Calculated properties

Task: estimate the r²SCAN result for N on C's site next to interstitial N in 4H-SiC [P63mc] (4H polytype, charge +1, Cs symmetry, local vibrational mode: the highest of 5, mainly a stretch of C-N).
Answer: fraction of the mode's kinetic energy on a C atom 1.39 Å from the defect's N atom 0.54, fractional contribution to the mode kinetic energy from the defect's nitrogen closest to carbon 0.45 and angle between the c axis and the displacement of the defect N atom closest to C 53 degrees